First-principles data

CoNi6Pt (P4/mmm, no. 123) by MACE-MPA-0 (machine-learned potential) => bulk modulus B 222 GPa
AgHg2GaS4 (Pmn21) by PET-OMAD-S (machine-learned potential) => bulk modulus B 62 GPa
Cd3Pd (Pm-3m, no. 221), using the PdAu3 cell parameters by DFT (PBE) => bulk modulus B 148 GPa
GeN8Si4Zr (I-4, no. 82) by PET-OMat-S (machine-learned potential) => bulk modulus B 205 GPa
Ba2CoMoO6 (P4/mmm, no. 123) by MACE-MPA-0 (machine-learned potential) => bulk modulus B 96 GPa
omega-phase Ti by DFT (PBEsol) => bulk modulus B 120 GPa; vs lab value: bulk modulus = 138 GPa (ω)
L12 Pt3Ga (Pm-3m), on the lattice of Pt3Al by DFT (PBE) => bulk modulus B 235 GPa
AgCoP4 (P21/c, no. 14) by SevenNet-l3i5 (machine-learned potential) => bulk modulus B 128 GPa
CMoNbSi (R3m, no. 160) by PET-MAD-S 1.6 (machine-learned potential) => bulk modulus B 220 GPa
GeS (R3m, no. 160) by DFT (PBE) => bulk modulus B 38 GPa; vs lab value: GeS (alpha-SnS type, Pnma): bulk modulus = 40.7 GPa
AuCs2I6Tl (P4/mmm, no. 123) by PET-OMat-S (machine-learned potential) => bulk modulus B 12 GPa
Pd (Fm-3m, no. 225) by r2SCAN meta-GGA => bulk modulus B 185 GPa; vs lab value: bulk modulus = 189 GPa (fcc)
MgS4Zn3 (P3m1, no. 156) by DFT (PBEsol) => bulk modulus B 72 GPa
Cd3Se4Zn (P-43m, no. 215) by Stillinger-Weber (force field) => bulk modulus B 57 GPa
bcc Fe (Im-3m) by DFT (PBE) => bulk modulus B 185 GPa; vs lab value: bulk modulus = 169.8 GPa (bcc)
Cs2CdPbBr6 (Fm-3m) by DFT (PBEsol) => bulk modulus B 25 GPa